Calculated properties

compound & case & theory & remark & result \\
\hline
amorphous indium gallium oxide with an atomic In:Ga ratio of 1:5 & Ga atom (bonded to 4 O at 1.85 to 1.89 Å) (the lower in coupling of 2 such), sample 2, generated by quenching, no defect introduced & LAK on r2SCAN geometries & such values missed their lab check; a learned potential made the glass & NQCC C_Q for Ga-71 12.0 MHz \\
amorphous In-Ga-Zn-O (In:Ga:Zn = 4:2:3) & Ga atom (bonded to 5 O at 1.83 to 2.08 Å), sample 6, generated by quenching, no defect introduced & r²SCAN & such values missed their lab check; a learned potential made the glass & NQCC C_Q for Ga-71 -13.4 MHz; asymmetry parameter η of the electric field gradient tensor 0.53 \\
amorphous In-Ga-Zn oxide (In:Ga:Zn = 1:3:6) & Ga atom (bonded to 4 O at 1.82 to 1.89 Å), defect-free, quenched sample 1 & LAK on r2SCAN geometries & such values missed their lab check; a learned potential made the glass; the sign means little, as η is near 1 & NQCC C_Q for Ga-71 22.3 MHz \\
amorphous In-Ga-Zn oxide (In:Ga:Zn = 1:3:2) & Ga atom (bonded to 4 O; 3.71 Å from the defect) at an O vacancy holding two H (charge +2; as one H on metal and a hydroxyl; the missing O was bonded to 2 In and 1 Ga; nearest metals Ga at 1.9 Å, In at 2.1 Å, In at 2.2 Å, Ga at 3.2 Å and Ga at 3.2 Å) & LAK on r2SCAN geometries & such values missed their lab check; a learned potential made the glass & NQCC C_Q for Ga-71 15.6 MHz \\
amorphous gallium zinc oxide with an atomic Ga:Zn ratio of 1:1 & Ga atom (bonded to 4 O and 1 H; to 4 O without the defect; 2.18 Å from the defect) at interstitial H (charge -1; as H on metal; nearest metals Ga at 1.6 Å, Ga at 2.2 Å, Ga at 3.0 Å, Zn at 3.1 Å and Zn at 3.3 Å) & r²SCAN & such values missed their lab check; a learned potential made the glass; usually not the lowest form at this charge & NQCC C_Q for Ga-71 26.4 MHz; asymmetry parameter η of the electric field gradient tensor 0.84 \\
amorphous gallium zinc oxide with an atomic Ga:Zn ratio of 2:1 & Ga atom (bonded to 4 O at 1.83 to 1.90 Å) (the highest in coupling of 3 such), sample 1, generated by quenching, no defect introduced & r²SCAN & such values missed their lab check; a learned potential made the glass & NQCC C_Q for Ga-71 9.6 MHz; asymmetry parameter η of the electric field gradient tensor 0.70 \\
amorphous gallium zinc oxide with an atomic Ga:Zn ratio of 1:2 & Ga atom (neighbours O at 1.86, 1.99, 1.99 and 2.17 Å; H at 1.63 Å; nearest metal Zn at 2.91 Å; 1.63 Å from the defect) at interstitial H (charge -1; as H on metal; nearest metals Ga at 1.6 Å, Zn at 1.8 Å, Zn at 2.8 Å, Ga at 2.9 Å and Ga at 2.9 Å) & r²SCAN & such values missed their lab check; a learned potential made the glass; usually not the lowest form at this charge & NQCC C_Q for Ga-71 -32.2 MHz; asymmetry parameter η of the electric field gradient tensor 0.59 \\
amorphous gallium zinc oxide with an atomic Ga:Zn ratio of 5:1 & Ga atom (bonded to 4 O at 1.83 to 1.92 Å), sample 1, generated by quenching, no defect introduced & r2SCAN with semicore states & such values missed their lab check; a learned potential made the glass & NQCC C_Q for Ga-71 20.4 MHz \\
amorphous In-Ga-Zn-O (In:Ga:Zn = 1:2:1) & Ga atom (with a share of the trapped electrons; neighbours O at 1.89, 1.91 and 2.00 Å; nearest metal In at 2.76 Å; 1.65 Å from the defect) at an O vacancy (charge 0; the missing O was bonded to 1 In, 2 Ga and 1 Zn; nearest metals Ga at 1.6 Å, In at 1.7 Å, Ga at 2.5 Å, Zn at 2.6 Å and In at 3.8 Å) & r²SCAN & such values missed their lab check; a learned potential made the glass; the sign means little, as η is near 1 & NQCC C_Q for Ga-71 -21.0 MHz; asymmetry parameter η of the electric field gradient tensor 0.98 \\
amorphous In-Ga-Zn oxide (In:Ga:Zn = 1:4:1) & Ga atom (neighbours O at 1.89, 1.94, 1.94 and 2.20 Å; H at 1.57 Å; nearest metal Ga at 2.86 Å; 1.57 Å from the defect) at an O vacancy holding two H (charge 0; as two H on metals; the missing O was bonded to 1 In and 2 Ga; nearest metals Ga at 2.1 Å, Ga at 2.4 Å, In at 2.5 Å, Ga at 2.9 Å and Ga at 3.3 Å) & LAK on r2SCAN geometries & such values missed their lab check; a learned potential made the glass & NQCC C_Q for Ga-71 24.5 MHz; asymmetry parameter η of the electric field gradient tensor 0.29 \\
amorphous InGaZnO4 & Ga atom (bonded to 4 O; 3.02 Å from the defect) at interstitial H (charge -1; as a hydroxyl; nearest metals Zn at 2.4 Å, Zn at 2.6 Å, In at 2.8 Å, In at 2.8 Å and In at 2.9 Å) & LAK on r2SCAN geometries & such values missed their lab check; a learned potential made the glass; it may ionize in a larger cell; metals trap two of the electrons, and in HSE06 such forms are almost never as stable as charge +1 & NQCC C_Q for Ga-71 18.1 MHz \\
Ga2O3 (amorphous) & Ga atom (bonded to 5 O; 3.86 Å from the defect) at interstitial H (charge -1; as H on metal; nearest metals Ga at 1.5 Å, Ga at 3.0 Å, Ga at 3.1 Å, Ga at 3.1 Å and Ga at 3.2 Å) & LAK on r2SCAN geometries & such values missed their lab check; a learned potential made the glass; usually not the lowest form at this charge & NQCC C_Q for Ga-71 14.7 MHz \\
amorphous indium gallium oxide with an atomic In:Ga ratio of 2:1 & Ga atom (bonded to 4 O; 3.36 Å from the defect) at an O vacancy (charge +2; the missing O was bonded to 3 In and 1 Ga; nearest metals Ga at 2.1 Å, In at 2.4 Å, In at 2.6 Å, Ga at 3.2 Å and In at 3.3 Å) & LAK on r2SCAN geometries & such values missed their lab check; a learned potential made the glass & NQCC C_Q for Ga-71 24.8 MHz \\
amorphous In-Ga-Zn-O (In:Ga:Zn = 5:1:6) & Ga atom (bonded to 4 O; to 5 O without the defect; 3.85 Å from the defect) at an O vacancy (charge 0; the missing O was bonded to 1 In and 3 Zn; nearest metals In at 1.5 Å, Zn at 1.5 Å, Zn at 2.4 Å, Zn at 2.9 Å and In at 3.5 Å) & HSE06 on r2SCAN geometries & such values missed their lab check; a learned potential made the glass; it may ionize in a larger cell & NQCC C_Q for Ga-71 24.0 MHz \\
amorphous In-Ga-Zn-O (In:Ga:Zn = 2:2:1) & Ga atom (bonded to 4 O at 1.81 to 1.89 Å) (the higher in coupling of 2 such), sample 6, generated by quenching, no defect introduced & LAK on r2SCAN geometries & such values missed their lab check; a learned potential made the glass & NQCC C_Q for Ga-71 21.2 MHz \\
amorphous indium gallium oxide with an atomic In:Ga ratio of 1:2 & Ga atom (bonded to 6 O; 3.71 Å from the defect) at an O vacancy holding one H (charge -1; as H on metal; the missing O was bonded to 2 In and 1 Ga; nearest metals Ga at 1.5 Å, In at 2.0 Å, In at 2.4 Å, Ga at 3.0 Å and Ga at 3.4 Å) & r²SCAN & such values missed their lab check; a learned potential made the glass; metals trap two of the electrons, and in HSE06 such forms are almost never as stable as charge +1 & NQCC C_Q for Ga-71 -19.9 MHz; asymmetry parameter η of the electric field gradient tensor 0.66 \\